| Compound | System | Method | Remark | Total energy relative to the ferroelectric orthorhombic phase (Pca21) [meV per formula unit] |
|---|---|---|---|---|
| monoclinic (P21/c) HfO2 with Sc on 12.5% of the cation sites and Nb on 12.5% of the cation sites | stress-free, one quasi-random Hf24Sc4Nb4O64 cell | r2SCAN meta-GGA | not checked against measurements | -59.6 |
| V/N co-doped HfO₂ (antipolar o-phase, Pbca, 12.5% V on cation sites, 6.25% N on anion sites) | zero stress, one Hf₂₈V₄O₆₀N₄ special quasirandom structure (SQS) | DFT (PBEsol) | not checked against measurements | 13.6 |
| tetragonal (P42/nmc) Hf₀.₅Zr₀.₅O₂ doped with Al on 6.25% of the cation sites, with compensating vacancies on 1.56% and uncompensated vacancies on 1.56% of the O sites | zero stress, one Hf₁₅Zr₁₅Al₂O₆₂ special quasirandom structure (SQS) | HSE06 on r²SCAN+rVV10 geometries | the same calculation in r2SCAN+rVV10 missed its lab check | 24.2 |
| t-ZrO₂ (space group P42/nmc) with 12.5% V on the cation sublattice and 3.12% compensating cation vacancies per cation site | zero stress, one Zr₂₇V₄O₆₄ special quasirandom structure (SQS) | r2SCAN meta-GGA | the same calculation in r2SCAN+rVV10 missed its lab check; the tetragonal cell is distorted, and is tetragonal only on average | -28.3 |
| antipolar orthorhombic (Pbca) HfO2 with Ce on 12.5% of the cation sites | stress-free, one quasi-random Hf28Ce4O64 cell | r2SCAN meta-GGA | not checked against measurements | -5.3 |
| HfO₂ in the monoclinic P21/c structure, cation sublattice 12.5% occupied by Mo and 6.25% vacant to compensate the dopant charge | zero stress, one Hf₂₆Mo₄O₆₄ special quasirandom structure (SQS) | HSE06 on r²SCAN+rVV10 geometries | not checked against measurements | -66.0 |
| antipolar orthorhombic Pbca HfO₂ with a lutetium cation fraction of 12.5% and a compensating oxygen-vacancy concentration of 3.12% of O sites | zero stress, one Hf₂₈Lu₄O₆₂ special quasirandom structure (SQS) | HSE06 on r²SCAN+rVV10 geometries | not checked against measurements | -2.5 |
| Bi-doped Pbcn HfO₂ (12.5 cat.% Bi) with compensating O vacancies on 3.12% of O sites | zero stress, one Hf₂₈Bi₄O₆₂ special quasirandom structure (SQS) | r2SCAN meta-GGA | not checked against measurements | 2.1 |